Computed values

Crystal; Symmetry; System; Functional; Result
PdN2O6; P21/c; 2D form, 2 layers; r2SCAN+rVV10; average nearest-neighbour interatomic distance 1.328 Å
PdAgO2; C2/m; (100) surface, 5.7 Å film; r²SCAN; "average nearest-neighbour interatomic distance 2.112 Å; film thickness t from the outermost nuclear positions 4.302 Å; closest atom–atom distance 2.012 Å"
CdTe (cadmium(II) telluride); Pbca; (010) face, 9.2 Å film; HSE06; "average nearest-neighbour interatomic distance 2.785 Å; film thickness t from the outermost nuclear positions 7.189 Å; closest atom–atom distance 2.770 Å"
HfVGe(001) slab; P4/nmm; 21.6 Å film; r²SCAN; "average nearest-neighbour interatomic distance 2.625 Å; film thickness t from the outermost nuclear positions 19.22 Å; closest atom–atom distance 2.576 Å"
Ta2Se3; P21/m; (010) surface, 6.7 Å film; r²SCAN; "average nearest-neighbour interatomic distance 2.482 Å; film thickness t from the outermost nuclear positions 6.101 Å; closest atom–atom distance 2.405 Å"
Hf6Zr2N(111) slab; Fm-3m; 15.4 Å film; r²SCAN; "average nearest-neighbour interatomic distance 2.419 Å; film thickness t from the outermost nuclear positions 12.85 Å; closest atom–atom distance 2.189 Å"
Sc2Ni2Zn; Immm; (010) surface, 7.7 Å film; r²SCAN; "average nearest-neighbour interatomic distance 2.414 Å; film thickness t from the outermost nuclear positions 7.056 Å; closest atom–atom distance 2.185 Å"
AuGeTe4; -; (100) slab, about 10 Å thick (on the ordered crystal's own axes), with Se for the outermost Te; PBEsol; "average nearest-neighbour interatomic distance 2.659 Å; separation of the outermost nuclei along the surface normal 7.700 Å; substituent–host NN distance in the slab 2.507 Å"
YAgS2(100) slab; C2/m; 13.0 Å film; HSE06; "average nearest-neighbour interatomic distance 2.560 Å; film thickness t from the outermost nuclear positions 11.50 Å; closest atom–atom distance 2.486 Å"
Pt3Ag5(110) slab; P4/mmm; 4.0 Å film; r²SCAN; "average nearest-neighbour interatomic distance 2.745 Å; film thickness t from the outermost nuclear positions 2.049 Å; closest atom–atom distance 2.660 Å"
CoCuSn2(10-10) slab; P-3m1; 3.4 Å film; r²SCAN; "average nearest-neighbour interatomic distance 2.563 Å; film thickness t from the outermost nuclear positions 2.081 Å; closest atom–atom distance 2.540 Å"
LaPtSbO6(11-20) slab; P312; 5.3 Å film; HSE06; "average nearest-neighbour interatomic distance 1.941 Å; film thickness t from the outermost nuclear positions 4.599 Å; closest atom–atom distance 1.861 Å"